Calculations on the gas-phase protolysis WH2Cp2 + CH3CH2OH → WH2(CH3CH2O)Cp + CpH with ωB97X-D3(BJ) yield an entropy of activation at 298 K with respect to the free reactants (singlet channel, 1 bar standard state) of -176.9 J/(mol K) and a zero-point energy correction to the activation enthalpy from separated reactants (singlet pathway) of -7.3 kJ/mol.
Calculations on the gas-phase formation of Ti(CH₃S)I₃ and HI from TiI₄ and CH₃SH by protonolysis with ωB97X-D3(BJ) yield an entropy of activation at 298 K with respect to the free reactants (singlet channel, 1 bar standard state) of -146.3 J/(mol K) and a zero-point energy correction to the activation enthalpy from separated reactants (singlet pathway) of -7.6 kJ/mol.
Calculations on the gas-phase formation of Ti(CH₃O)₂I₂ and HI from Ti(CH₃O)I₃ and CH₃OH by protonolysis with ωB97X-D3(BJ) yield an entropy of activation at 298 K with respect to the free reactants (singlet channel, 1 bar standard state) of -155.2 J/(mol K) and a zero-point energy correction to the activation enthalpy from separated reactants (singlet pathway) of -11.0 kJ/mol.
With ωB97X-D3(BJ), we obtain for the gas-phase ligand-exchange reaction GaF₃ + SiCl(CH₃)₃ → GaClF₂ + SiF(CH₃)₃ an entropy of activation at 298 K with respect to the free reactants (singlet channel, 1 bar standard state) of -165.6 J/(mol K) and a zero-point energy correction to the activation enthalpy from separated reactants (singlet pathway) of 4.0 kJ/mol.
With ωB97X-D3(BJ), we obtain for the gas-phase reaction MoCp2 + Si(OH)(OSiH3)3 → MoH(OSi(OSiH3)3)Cp2 (second reactant: a molecular model of a lone silanol; surface modeled: silica) an entropy of activation at 298 K with respect to the free reactants (singlet channel, 1 bar standard state) of -231.6 J/(mol K) and a zero-point energy correction to the activation enthalpy from separated reactants (singlet pathway) of 0.9 kJ/mol.
With ωB97X-D3(BJ), we obtain for the gas-phase proton-transfer ligand exchange between VOCl₃ and HN(CH₃)₂ forming VO(N(CH₃)₂)Cl₂ + HCl an entropy of activation at 298 K with respect to the free reactants (singlet channel, 1 bar standard state) of -160.1 J/(mol K) and a zero-point energy correction to the activation enthalpy from separated reactants (singlet pathway) of -11.8 kJ/mol.
Calculations on the oxidative addition Mo(CH₂CHCHCH₂)₂(g) + CH₃CH₂I(g) → Mo(CH₂CHCHCH₂)₂(C₂H₅)I(g) with ωB97X-D3(BJ) yield an entropy of activation along the spin-triplet route from free reactants at 298 K (1 bar standard state) of -180.8 J/(mol K) and a ZPE correction to ΔH‡ (triplet surface, relative to separated reactants) of 2.8 kJ/mol.
With ωB97X-D3(BJ), we obtain for gas-phase [Ni(tmeda)Cl₂] + Cl ⟶ [Ni(CH₃N(CH₂)CH₂CH₂N(CH₃)CH₃)Cl₂] + HCl (tmeda: tetramethylethylenediamine) (remark: spin-contaminated) an activation entropy at 298 K and 1 bar relative to the separated reactants on the doublet surface of -137.3 J/(mol K) and a zero-point energy of the doublet transition state relative to the separated reactants of -17.7 kJ/mol.
With ωB97X-D3(BJ), we obtain for the gas-phase abstraction Ru(MeCp)2 + CH3 → Ru(cyclo[C(CH2)CHCHCHCH])(MeCp) + CH4 an activation entropy at 298 K and 1 bar relative to the separated reactants on the doublet surface of -121.4 J/(mol K) and a zero-point energy of the doublet transition state relative to the separated reactants of -3.4 kJ/mol.
With ωB97X-D3(BJ) (ωB97X-V for some structures), we obtain for the oxidative addition Ru(C₆H₆)(g) + PH₃(g) → RuH(C₆H₆)(PH₂)(g) an entropy of activation at 298 K with respect to the free reactants (singlet channel, 1 bar standard state) of -155.5 J/(mol K) and a zero-point energy correction to the activation enthalpy from separated reactants (singlet pathway) of 8.2 kJ/mol.
Calculations on the gas-phase formation of SiF₃NHC(CH₃)₃ and HF from SiF₄ and (CH₃)₃CNH₂ by protonolysis with ωB97X-D3(BJ) yield an entropy of activation at 298 K with respect to the free reactants (singlet channel, 1 bar standard state) of -164.0 J/(mol K) and a zero-point energy correction to the activation enthalpy from separated reactants (singlet pathway) of -4.4 kJ/mol.
Calculations on the gas-phase protolysis Ni(CH2CHCH2)Cp + PH3 → Ni(PH2)Cp + CH3CHCH2 with ωB97X-D3(BJ) yield an entropy of activation at 298 K with respect to the free reactants (singlet channel, 1 bar standard state) of -152.2 J/(mol K) and a zero-point energy correction to the activation enthalpy from separated reactants (singlet pathway) of -0.7 kJ/mol.